Computed values

Within rev-vdW-DF2//r2SCAN+rVV10, the etch step (*O)3Si(OH) + HF(g) + HF(g) → (*O)2SiF(OH) + *OH + HF(g) (HF breaking the Si-O back bond, with a second HF as the proton's relay) on amorphous SiO2 with 4.1 OH per nm² (at a site where one Si atom starts bonded to O at 1.60, O at 1.63, O at 1.64, O at 1.64 Å, 1.45 nm² cell) (remark: not checked against measurements; a better way to the gas may need less; one patch of a glass that a learned potential made; one site of one small amorphous model; the surface is metastable, as it has a lower form) is found to have an energy of the desorbed gaseous product relative to its adsorbed state of 0.20 eV.

The etch step (*N)SiF3 + CHF3(g) → *N(CHF2) + SiF4(g) (CHF3 breaking the last Si-N back bond; once the site has reacted with 2 HF) on β-Si3N4(0001) with 6.0 F and 6.0 NH per nm² (1.50 nm² cell) was studied in rev-vdW-DF2//r2SCAN+rVV10 (remark: not checked against measurements; a better way to the gas may need less), where its energy of the desorbed gaseous product relative to its adsorbed state equals 0.23 eV.

Within rev-vdW-DF2//r2SCAN+rVV10, the etch step (*Si)SiCl3 + HCl(g) → *SiH + SiCl4(g) (HCl breaking the last Si-Si back bond; once the site has reacted with 2 HCl) on Si(100)-(2×1), with one H on each dimer atom (1.18 nm² cell) (remark: not checked against measurements; includes a rearrangement after desorption; other bonds change too) is found to have an energy of the desorbed gaseous product relative to its adsorbed state of -1.18 eV.

The reaction H* + H* → H2(g) (recombinative desorption) at neighbouring atoms of two dimers in one row (Si-H and Si-H) on otherwise clean Si(001)-2×1 with one Ge atom in the nearest top site of the same kind that isn't bonded to the site (2.36 nm² cell) was studied in rev-vdW-DF2//r2SCAN+rVV10 (remark: not checked against measurements; a bare dimer is flat rather than buckled in some state; includes a rearrangement after desorption), where its energy needed to release the adsorbed product into the gas phase equals -0.46 eV.

The etch step *NiCl + *Cl → NiCl2(g) (the Ni is an adatom, and takes Cl from the terrace) on NiAl(110) at a terrace Cl density of 4.3 per nm² (0.92 nm² cell) was studied in r2SCAN+rVV10 (remark: not checked against measurements; the open-shell product is less sure; the product is barely a minimum), where its energy of the desorbed gaseous product relative to its adsorbed state equals 2.63 eV.

Within RPBE//r2SCAN+rVV10, the etch step *RuF4 + *F → RuF5(g) (the Ru is an adatom, and takes F from the terrace) on Ru(0001) with 4.0 F per nm² on its terrace (1.01 nm² cell) (remark: not checked against measurements; the open-shell product is less sure) is found to have an energy of the desorbed gaseous product relative to its adsorbed state of 2.48 eV and a product desorption energy, starting from its lowest-energy adsorption mode found of 2.58 eV.

The etch step (*Ge)GeF3 + HCl(g) → *GeH + GeClF3(g) (HCl breaking the last Ge-Ge back bond; once the site has reacted with 2 HF) on Ge(100)-(2×1), with one H on each dimer atom (1.28 nm² cell) was studied in rev-vdW-DF2//r2SCAN+rVV10 (remark: not checked against measurements; a better way to the gas may need less; may include the relief of strain in an etched pit; other bonds change too), where its energy required to desorb the volatile reaction product equals 0.37 eV.

Within RPBE//r2SCAN+rVV10, the etch step *WOCl3 + *Cl → WOCl4(g) (the W is an adatom, and takes Cl from the terrace) on W(110) at a terrace loading of 3.5 Cl/nm² (1.13 nm² cell) (remark: not checked against measurements; its electronic state is in doubt) is found to have a product desorption energy, starting from its lowest-energy adsorption mode found of 2.51 eV.

Within rev-vdW-DF2//r2SCAN+rVV10, the etch step *PtF5 + *F → PtF6(g) (the Pt is an adatom, and takes F from the terrace) on Pt(111) at a terrace loading of 8.4 F/nm² (1.07 nm² cell) (remark: not checked against measurements; the open-shell product is less sure) is found to have a product desorption energy, starting from its lowest-energy adsorption mode found of 2.51 eV.

Within rev-vdW-DF2//r2SCAN+rVV10, the reaction O-H* + Hf(NEtMe)4 → O-Hf(NEtMe)3* + HNEtMe (first ligand exchange) on hydroxylated wurtzite ZnO(10-10), with 3.0 terminal OH, 3.0 bridging OH and 3.0 H2O per nm² (1.34 nm² cell) (remark: not checked against measurements; includes a rearrangement after desorption) is found to have an energy needed to release the adsorbed product into the gas phase of -0.25 eV.

Within rev-vdW-DF2//r2SCAN+rVV10, the reaction O-H* + Hf(NEt2)4 → O-Hf(NEt2)3* + HNEt2 (first ligand exchange) on hydroxylated alpha-Al2O3 (0001) surface with 15.3 bridging OH groups per square nanometre (1.37 nm² cell) (remark: not checked against measurements; includes a rearrangement after desorption; other bonds change too) is found to have an energy needed to release the adsorbed product into the gas phase of -1.08 eV.

The reaction O-H* + O-MoO2Cl* → (O)2MoO2* + HCl (later ligand exchange; following O-H* + MoO2Cl2 → O-MoO2Cl* + HCl; the grafted Mo is bonded to two O of the surface) on monoclinic HfO2(-111) with hydroxyl coverages of 2.3 OH/nm² (terminal) and 2.3 OH/nm² (bridging) (1.31 nm² cell) was studied in RPBE//r2SCAN+rVV10 (remark: not checked against measurements; includes a rearrangement after desorption), where its energy needed to release the adsorbed product into the gas phase equals -1.36 eV.

The etch step *Ti + *OH + HBr(g) → *Ti-Br + H2O(g) (HBr turning OH into H2O) on hydroxylated anatase TiO2(001) with 4.7 terminal OH/nm² (1.28 nm² cell) was studied in RPBE//r2SCAN+rVV10 (remark: not checked against measurements; a better way to the gas may need less), where its energy of the desorbed gaseous product relative to its adsorbed state equals 1.28 eV.

Within ωB97M-V//r2SCAN+rVV10, the reaction O-H* + Hf(NMe2)4 → O-Hf(NMe2)3* + HNMe2 (first ligand exchange) on 4H-SiC(0001), with one OH on each top Si atom (0.98 nm² cell) (remark: not checked against measurements; includes a rearrangement after desorption; on the hexagonally stacked one of this polytype's two terraces; other bonds change too) is found to have an energy needed to release the adsorbed product into the gas phase of -0.45 eV.

Within rev-vdW-DF2//r2SCAN+rVV10, the reaction CH3* + H* → CH4(g) (recombinative desorption) at two neighbouring top atoms (Ga-CH3 and Ga-H) on otherwise H-terminated GaN(0001) with one Mg atom substituted at the nearest equivalent top-layer site not bonded to the reaction site (H on three top atoms in four, 1.05 nm² cell) (remark: not checked against measurements; the surface rearranged as it relaxed) is found to have an energy needed to release the adsorbed product into the gas phase of 0.22 eV.

Within RPBE//r2SCAN+rVV10, the etch step *Ir + *Cl → IrCl(g) (the Ir is an adatom, and takes Cl from the terrace) on Ir(111) at a terrace loading of 1.0 Cl/nm² (1.02 nm² cell) (remark: not checked against measurements; the open-shell product is less sure) is found to have an energy of the desorbed gaseous product relative to its adsorbed state of 3.96 eV and a product desorption energy, starting from its lowest-energy adsorption mode found of 4.88 eV.